compound & space group & case & functional & calculated E_gap [eV] \\
\hline
ordered In0.6Ga0.4Te (100) & #12 & d_slab = 10.9 Å & hybrid DFT (HSE06) & 0.0 \\
PtRh3Al4 & #229 & - & hybrid DFT (HSE06) & 0.0 \\
PbSnSTe (010) & #8 & d_slab = 10.7 Å & HISS & 0.9 \\
ordered BaPt2As0.25P0.75 & #21 & - & hybrid DFT (HSE06) & 0.0 \\
Nb2Se & C2/m & - & hybrid DFT (HSE06) & 0.0 \\
Sn4Hg2SeS2Te3 & Pm & - & hybrid DFT (HSE06) & 0.7 \\
La4YSe5 (001) & #87 & d_slab = 9.0 Å & DFT-PBEsol & 0.0 \\
FeIr2Pd & R-3m & - & DFT-PBEsol & 0.0 \\
γ-PdCl2 & - & - & hybrid DFT (HSE06) & 2.0 \\
ordered Mg0.5Cd0.5S0.75Se0.25 & #38 & - & HSEsol & 2.6 \\
Co2AgCu2Al5 (010) & #8 & d_slab = 4.0 Å & DFT (r2SCAN) & 0.0 \\
SrMgAu (001) & #62 & d_slab = 17.8 Å & hybrid DFT (HSE06) & 0.0 \\